Formula	Space group	Functional	Volume [Å³ per atom]
CsNa<sub>2</sub>NiF<sub>5</sub>	P4/mbm	PBE+U	16.2